an isolated pair of neutral C and La atoms, lowest electronic state found by scalar-relativistic r2SCAN → HOMO energy at 1 Å -2.63 eV, HOMO energy at 1.1 Å -2.62 eV, HOMO energy at 1.2 Å -2.65 eV, HOMO energy at 1.3 Å -3.16 eV, HOMO energy at 1.4 Å -3.38 eV, HOMO energy at 1.5 Å -3.43 eV
two-atom system of uncharged Zr and Ru in free space, minimum-energy electronic state among those found by scalar-relativistic r2SCAN → HOMO energy at 0.3 Å -3.15 eV, HOMO energy at 0.35 Å -2.98 eV, HOMO energy at 0.4 Å -2.04 eV, HOMO energy at 0.45 Å -3.24 eV, HOMO energy at 0.5 Å -3.07 eV, HOMO energy at 0.6 Å -2.72 eV
two-atom system of uncharged Mo and Tc in free space, minimum-energy electronic state among those found by scalar-relativistic r2SCAN → HOMO energy at 0.3 Å -4.15 eV, HOMO energy at 0.35 Å -2.88 eV, HOMO energy at 0.4 Å -3.00 eV, HOMO energy at 0.45 Å -3.39 eV, HOMO energy at 0.5 Å -3.90 eV, HOMO energy at 0.6 Å -3.75 eV
two-atom system of uncharged Ar and La in free space, minimum-energy electronic state among those found by scalar-relativistic r2SCAN → HOMO energy at 0.6 Å -2.54 eV, HOMO energy at 0.7 Å -2.64 eV, HOMO energy at 0.8 Å -3.71 eV, HOMO energy at 0.9 Å -3.02 eV, HOMO energy at 1 Å -2.92 eV, HOMO energy at 1.1 Å -3.39 eV